r²SCAN molecular dynamics predicts that the recoil ejection of Cu from the surface of H/Cu(111) at a coverage of 4.6 atoms/nm² (Cu launched straight out along the surface normal, E$_{recoil}$ = 5.359 eV, 9×Cu-Cu + 2×Cu-H bonds, 0.91 Å under the highest atom, A = 0.66 nm², T = 0 K, one run) has a force pulling the Cu back (at 132.06 fs) of 0.74 eV/Å and a force pulling the Cu back (at 184.88 fs) of 0.22 eV/Å.